DFT results

Pt3S2Se2Te2 (Cm) by r2SCAN+D3(BJ) => lattice constant a 19.57 Å, lattice parameter b 3.760 Å, c lattice constant 5.256 Å
alpha-CTa$_{2}$, Ge$_\text{C}$ center, site fraction 1/9 by DFT-r2SCAN => lattice constant a 3.154 Å, c lattice constant 4.988 Å, mean dopant–neighbour distance over the 6 closest atoms 2.381 Å, relative change in volume per atom 3.796 %